Within rev-vdW-DF2, BHCl on Ru(0001) is found to have a net Bader charge on the adsorbate of -0.23 e, a work function change on adsorption (one adsorbate per 1.02 nm²) of -0.14 eV and a highest harmonic wavenumber of the adsorbate of 1687 cm-1.
Within r2SCAN+rVV10, acetic acid adsorbed on aminated monoclinic HfO2(001), with 3.8 bridging NH2 and 3.8 bridging OH per nm² (coverage 0.95 per nm², intact) (remark: the surface is metastable, as it has a lower form; at best metastable, as a reacted form is lower in r2SCAN+rVV10; a bond of the surface opens) is found to have a net Bader charge on the adsorbate of -0.35 e and a vacuum level shift on adsorption of -0.24 eV.
Within r2SCAN+rVV10, NH3 adsorbed on bare Re(0001) (coverage 0.95 per nm², intact) is found to have a net Bader charge on the adsorbate of 0.10 e and a work function change on adsorption of -0.83 eV.
Within r2SCAN+rVV10, SiMe3Cl adsorbed on amorphous SiO2 with 4.1 Si-CH3 per nm² (coverage 0.69 per nm², intact) (remark: one small patch, and a learned potential made the glass) is found to have a net Bader charge on the adsorbate of 0.01 e and a vacuum level shift on adsorption of 0.10 eV.
MgCp2 adsorbed on Ir(111), with a quarter layer of O in fcc hollows (2×2) (coverage 0.98 per nm², intact) was studied in r2SCAN+rVV10 (remark: partly dissociated, with a bond stretched by over 18%), where its net Bader charge on the adsorbate equals 0.89 e and its work function change on adsorption equals -1.68 eV.
atomic F adsorbed on hydroxylated tetragonal SrTiO3(001), SrO-ended, with 3.3 OH that bridge two Sr and 3.3 lattice OH per nm² (coverage 0.83 per nm²) was studied in r2SCAN+rVV10 (remark: the real surface's reconstruction is left out; the surface is metastable, as it has a lower form; a bond of the surface opens), where its net Bader charge on the adsorbate equals -0.85 e, its vacuum level shift on adsorption equals 0.54 eV and its magnitude of the adsorbate's Hirshfeld spin moment equals 0.00 μB.
Within r2SCAN+rVV10, Ti(NMe2)4 adsorbed on Si(111), with one H on each top Si atom (coverage 0.87 per nm², intact) is found to have a net Bader charge on the adsorbate of -0.01 e and a vacuum level shift on adsorption of -0.20 eV.
Within rev-vdW-DF2, Ti(cyclo[CCHCHCHCHCH])(C6H6) adsorbed on Si-terminated C54-TiSi2(111) is found to have a net Bader charge on the adsorbate of 0.08 e, a work function change on adsorption (one adsorbate per 1.82 nm²) of -0.89 eV and a highest harmonic wavenumber of the adsorbate of 3120 cm-1.
cyclo-CH$_2$CH$_2$CH$_2$CH$_2$CH_ads at the Co/Si-terminated CoSi$_2$(110) surface was studied in rev-vdW-DF2, where its net Bader charge on the adsorbate equals -0.60 e, its work function change on adsorption (one adsorbate per 1.21 nm²) equals -0.50 eV and its highest harmonic wavenumber of the adsorbate equals 2995 cm-1.
Within rev-vdW-DF2, Al/Rh-terminated RhAl(110) with adsorbed CH$_2$NH$_2$ is found to have a net Bader charge on the adsorbate of -0.34 e, a work function change on adsorption (one adsorbate per 1.01 nm²) of -0.83 eV and a highest harmonic wavenumber of the adsorbate of 3394 cm-1.
H2S adsorbed on fluorinated α-Al2O3(0001), with 15.3 bridging F per nm² (coverage 0.73 per nm², intact) was studied in r2SCAN+rVV10, where its net Bader charge on the adsorbate equals 0.01 e and its vacuum level shift on adsorption equals -0.01 eV.
Within r2SCAN+rVV10, SiH2I2 adsorbed on W(110), with half a layer of O in threefold hollows (2×1) (coverage 0.88 per nm², intact) (remark: at best metastable, as a reacted form is lower in r2SCAN+rVV10) is found to have a net Bader charge on the adsorbate of 0.14 e and a work function change on adsorption of -0.87 eV.